Computed values

* indium zinc oxide (amorphous, 1 In per 2 Zn), Zn atom (neighbours O at 1.94, 1.95 and 1.96 Å; H at 1.78 Å; nearest metal Zn at 3.12 Å; 1.78 Å from the defect) at an O vacancy with two H 4.1 and 4.2 Å away (charge 0; as two H on metals; the missing O was bonded to 4 In; the metals nearest to the vacant site are In at 2.3 Å, In at 2.6 Å, In at 2.6 Å, In at 2.8 Å and Zn at 3.0 Å): HSE06 on r2SCAN geometries (remark: such values missed their lab check; a learned potential made the glass) zinc-67 quadrupolar coupling C_Q 23.7 MHz, EFG asymmetry parameter η 0.48